- MoTiNbN3 in Amm2, #38, ε_biax = +1.6% in the (001) plane, all other strains zero: DFT (LDA) computed E_g 0.00 eV
- RuCo in R-3m, #166: DFT (PBEsol) (remark: not the ground state; doubtful) magnetic moment per atom 0.44 μB per atom
- AlPt in Pm-3m, #221, lattice parameters set to NiAl values: DFT (PBEsol) (remark: without LO-TO splitting) ω_max(Γ) 365 cm^-1
- In4Bi2SeTe8 in Cm, #8: PET-OMat-S+D3(BJ) (machine-learned potential) Voigt–Reuss–Hill shear modulus 12.31 GPa, isotropic Young's modulus in the Voigt–Reuss–Hill (VRH) scheme 33.11 GPa, Poisson's ratio (Hill) 0.345
- Sn2K2PSb in P3m1, #156: PET-MAD-S 1.6 (machine-learned potential) E_form -0.43 eV per atom
- Si2CN4 in Aea2, #41, (001) biaxial strain, ε = +1.2%: PBE+D3(BJ) (remark: doubtful) hole effective mass m_h* harmonically averaged over directions 2.671 m_0
- Zn3MgS4 in Pm, #6: DFT (r2SCAN) lattice parameter along the a axis 6.305 Å, b-axis length 3.851 Å, lattice constant c 6.688 Å, ρ 3.565 g/cc, average nearest-neighbor distance 2.343 Å, β (conventional cell) 90.01 degrees
- Pd3NiGe4 in Pm, #6: DFT (PBEsol) E_form -0.46 eV per atom